Formula  Space group  System  Theory  Calculated band gap [eV]  experimental value
C₂₆H₁₂Br₄GaS₁₄  P2₁/m, No. 11  (001) plane strained biaxially by +0.8%  HSE03  0.0  -
SnGeSe₂  R3̄m, No. 166  uniaxial ε_[112̄0] = +3%, ε⊥ = 0  LAK  0.0  -
MoWNb₂  P4/mmm, No. 123  -  HSE06 hybrid DFT  0.0  -
Ru4CoIr7  C2  -2.4% uniaxial strain along [010]  HSE06 hybrid DFT  0.0  -
ReMoPSb3  Cm  -  r2SCAN meta-GGA  0.0  -
Sn₂Ru₅Si  Fmmm, No. 69  at the lattice parameters of Fe₅Sn₂Si  BEEF-vdW  0.0  -
Ga₂AgCuW₄  Pm, No. 6  (001) plane strained biaxially by -1.5%  r²SCAN+SOC  0.0  -
Cu₃LaP₂  P3̄m1, No. 164  -  HSE06 hybrid DFT  0.0  -
BiAgSrBa  F4̄3m, No. 216  (111) plane strained biaxially by +1%  DFT (PBEsol)  0.0  -
Mg5Y  P4/mmm  -  DFT (PBEsol)  0.0  -
Ni₃GeTe₄  I4̄2m, No. 121  -  HSE06 hybrid DFT  0.0  -
WC-type VC  -  -  SCAN  0.0  VC (NaCl type, Fm-3m): band gap 0 eV (a metal, no gap)